{"formula": "Cs3Se8SnU3", "sg": "R-3m", "xc": "r2SCAN+rVV10", "U–Se nearest-neighbor distance [Å]": 2.86, "Sn–Se nearest-neighbor distance [Å]": 3.00, "Cs–Se nearest-neighbor distance [Å]": 3.58}